Calculated properties

[DFT-r2SCAN] GaN in P63mc, Ca on Ga's site at the extrinsic stacking fault on (0001), charge -1 (remark: not checked against measurements): dopant segregation energy at the site closest to the fault plane, taken from the side of the polar fault with the lower dopant energy, negative values meaning segregation is favored = 0.369 eV, dopant segregation energy at the most favorable site near the fault, taken from the side of the polar fault with the lower dopant energy, negative values meaning segregation is favored = 0.171 eV